{"formula": "TaCr2", "sg": "Fd-3m", "case": "Au substituting for Cr, 1 in 16", "xc": "PBEsol", "density of states within about 0.4 eV of the Fermi level [states/eV per atom]": 1.016}
{"formula": "tetragonal SnZn₂AuSr", "sg": "I4mm, tetragonal", "xc": "HSE06", "density of states within about 0.4 eV of the Fermi level [states/eV per atom]": 0.316, "shear modulus (Hill average) [GPa]": 22.83, "Young's modulus (Hill average) [GPa]": 60.72, "elastic constant C11 [GPa]": 107.6, "elastic constant C12 [GPa]": 18.33, "elastic constant C13 [GPa]": 48.70}